DFT results

## SrNiPt (Imma)
r2SCAN results
crystal density: 10.33 g/cc
formation energy ΔEcp relative to the most competing phases: 101 meV per atom
cohesive energy Ec: 4.54 eV atom⁻¹
total DOS at the Fermi energy: 0.76 per eV per atom

## Na5Sm2NbO8 (C2/m)
HSE06 results
crystal density: 4.83 g/cc